Crystal  Space group  Functional  Result
orthorhombic CeTl  Pmmm  DFT-r2SCAN  density ρ 9.88 g/cm³; ΔE vs. competing phases -35 meV atom⁻¹; cohesive energy (E_coh) 3.46 eV/atom; density of states at the Fermi level 1.39 per eV per atom
cubic LiAlSi  F4̄3m  DFT-r2SCAN  density ρ 1.99 g/cm³; ΔE vs. competing phases -102 meV atom⁻¹; cohesive energy (E_coh) 3.53 eV/atom